Cr [Im3̄m]; optB86b-vdW; density of states within about 0.4 eV of the Fermi level 0.800 states/eV per atom
RuCo3Ni2 [P3m1], (11-20) surface, 7.6 Å film; DFT-PBEsol; density of states within about 0.2 eV of the Fermi level 1.416 states/eV per atom; spin polarisation near the Fermi level -49.26 %; largest spin moment on one atom 1.917 μB
Li₃NaS₂ [Fd3̄m], neutral point defect Sᵢ, 24-atom cell, from the pure elements; DFT (LDA); defect formation energy 2.3 eV
AlCoMnSi [F4̄3m]; DFT-PBEsol; energy of formation -0.5 eV per atom
CsK3IBr3 [Pm-3m]; PBE0; calculated widest gap near the Fermi level 5.923 eV; calculated gap between filled and empty levels 5.923 eV
Cu₃Ni₂(110) surface [I4/mmm], 5.3 Å film; DFT-r2SCAN; work function 4.8 eV
Ir4ZnAlB4 [C2/m]; PET-OMat-S (machine-learned potential) (remark: doubtful: it relaxed to a cell whose proportions differ from the given one's by over 8%); volume 11 Å³ per atom
AlGaSc₂O₆ [Cm], neutral point defect V(Sc) (6-fold site), 30-atom cell, from the pure elements; r2SCAN+D3(BJ)-ATM (remark: doubtful: it includes the strain energy of another functional's geometry); defect formation energy 12.4 eV
AuMg₃ [P6₃/mmc]; DFT-PBEsol; density of states within about 0.2 eV of the Fermi level 0.311 states/eV per atom
Na₆Cl₅Br [P2/m], neutral point defect V(Na) (site 3 of 4), 24-atom cell; DFT-PBE; net spin moment of the cell 1.001 μB; largest spin moment on one atom 0.175 μB
SiC [C2/m], P substituting for Si (3-fold site), 1 in 36; AM05; calculated gap between filled and empty levels 0.000 eV
CdI2-type MgI2 [P-3m1], sheet, 4 layers; DFT (LDA); ionization potential 6.4 eV
Al₃InSb₄ [Amm2], neutral point defect V(In), 32-atom cell, from the pure elements; PET-OMat-S (machine-learned potential); defect formation energy 2.2 eV
Sn₂ZrS₆, neutral point defect V(S) (next to 2 Sn and 1 Zr) in a sheet, 27-atom cell; DFT-r2SCAN (remark: doubtful); electron affinity 5.4 eV
ZnCoOS(112̄0) surface [P3m1], 5.2 Å film; DFT (LDA); net moment 0.7 μB per atom
Co₂BaAs₂(101) surface [I4/mmm], 7.3 Å film; DFT-PBE; work function 3.7 eV
WNbS₄ [Pm], freestanding sheet, 2 layers; DFT (LDA); density of states within about 0.2 eV of the Fermi level 0.483 states/eV per atom
Ti₂PbCaO₆ [Pmm2]; DFT-PBEsol; volume 13 Å³ per atom
monoclinic InSe [C2/m], freestanding sheet, 3 layers; r2SCAN+D3(BJ); ionization potential 5.7 eV
Sb, film, in (0001) orientation,, about 7 Å thick, with Bi for the outermost Sb; DFT (LDA); work function 4.2 eV
B₂AlN₃ [P3m1], point defect Si(B) (site 2 of 4), 25% Si; r2SCANh; calculated widest gap near the Fermi level 2.592 eV; calculated gap between filled and empty levels 0.388 eV; net spin moment of the cell 1 μB; largest spin moment on one atom 0.141 μB
SnGe₂Si₃N₈ [Pm]; DFT (LDA); calculated band gap 2.6 eV
InSb(110) surface, 6.9 Å film; DFT-PBEsol; electron affinity 4.5 eV [measured: electron affinity 4.59 eV (single crystal, (110) face, photoelectric threshold minus gap)]
Ga₄As₃P [P4̄3m]; DFT-r2SCAN; energy of formation -0.5 eV per atom